- BaAu5 [P6/mmm], (10-10) surface, ending in half a plane of Au over 2 Au and, on the other side, ending in half a plane of Au over BaAu: r2SCAN mean E_surf 0.77 J/m^2, half the trace of the mean surface stress tensor (tensile positive) 0.8 N/m
- Yb2Cr2C3 [C2/m], (20-1) surface, ending in Yb over C and, on the other side, ending in C over Cr: r2SCAN mean E_surf 1.70 J/m^2, half the trace of the mean surface stress tensor (tensile positive) -0.6 N/m
- Au2Al2Sn [P63/mmc], (10-11) surface, ending in AlSn over Au and, on the other side, ending in Au over Al: r2SCAN mean E_surf 0.97 J/m^2, half the trace of the mean surface stress tensor (tensile positive) 0.0 N/m
- CrTi2O5 [P-1], (010) surface plane, terminated by Cr2O2 over O and, on the other side, terminated by O over O and 2 Ti: r2SCAN+U mean E_surf 1.25 J/m^2, half the trace of the mean surface stress tensor (tensile positive) 0.4 N/m
- Cu4ZnFeGe2S8 [Amm2], (102) surface plane, terminated by ZnGeS2 over Cu2S2 and, on the other side, terminated by Cu2S2 over FeGeS2: r2SCAN mean E_surf 0.59 J/m^2, bulk CBM minus lowest unoccupied surface-state energy 0.40 eV, half the trace of the mean surface stress tensor (tensile positive) 0.0 N/m
- NiRh4Al3 [P4/mmm], (101) surface plane, terminated by a half-occupied layer of Rh over 2 Al and, on the other side, terminated by a half-occupied layer of Rh over NiAl: r2SCAN mean E_surf 2.65 J/m^2, half the trace of the mean surface stress tensor (tensile positive) 2.1 N/m
- Zn2Sn2SbP3 [C2], (100) surface, ending in half a plane of SbP over Sn: r2SCAN+rVV10 mean E_surf 0.81 J/m^2, bulk CBM minus lowest unoccupied surface-state energy 0.20 eV, half the trace of the mean surface stress tensor (tensile positive) 1.3 N/m
- Sc2InSe4 [Cmcm], (001) surface plane, terminated by Se over Sc and, on the other side, terminated by InSe over Se: r2SCAN mean E_surf 0.32 J/m^2, half the trace of the mean surface stress tensor (tensile positive) -0.5 N/m
- CaCo2GeSi [I4mm], (001) surface, ending in Ca over Si and, on the other side, ending in Ge over 2 Co: r2SCAN mean E_surf 1.27 J/m^2, half the trace of the mean surface stress tensor (tensile positive) 0.6 N/m
- HfTaFe4 [F-43m], (110) surface plane, terminated by a half-occupied layer of Fe over HfTaFe2: r2SCAN mean E_surf 2.83 J/m^2, half the trace of the mean surface stress tensor (tensile positive) 2.0 N/m
- Ba3In2P4 [C2/c], (001) surface, ending in half a plane of Ba over In: r2SCAN+rVV10 mean E_surf 0.67 J/m^2, occupied surface-state level above the bulk VBM 0.29 eV, half the trace of the mean surface stress tensor (tensile positive) 0.1 N/m
- VW2Al [Ama2], (011) surface plane, terminated by a half-occupied layer of V over VWAl and, on the other side, terminated by a half-occupied layer of V over W2Al: r2SCAN mean E_surf 2.99 J/m^2, half the trace of the mean surface stress tensor (tensile positive) 2.1 N/m
- SrMg2MnN4 [Pmn21], (100) surface plane, terminated by N over Mg and, on the other side, terminated by SrMnN2 over N: r2SCAN mean E_surf 1.40 J/m^2, half the trace of the mean surface stress tensor (tensile positive) 0.6 N/m
- MgCd3O4 [P-43m], (110) surface, ending in MgCdO2 over O and, on the other side, ending in O over 2 Cd: r2SCAN mean E_surf 1.04 J/m^2, occupied surface-state level above the bulk VBM 0.26 eV, half the trace of the mean surface stress tensor (tensile positive) -0.7 N/m
- Ho4NiGa12 [Im-3m], (110) surface plane, terminated by a half-occupied layer of Ga over Ho2Ga2 and, on the other side, terminated by a half-occupied layer of Ga over 2 Ga and Ho2NiGa2: r2SCAN mean E_surf 1.24 J/m^2, half the trace of the mean surface stress tensor (tensile positive) 0.8 N/m
- V3S [P42/nbc], (001) surface plane, terminated by 2 V over VS and, on the other side, terminated by VS over 2 V: r2SCAN mean E_surf 2.26 J/m^2, half the trace of the mean surface stress tensor (tensile positive) 2.7 N/m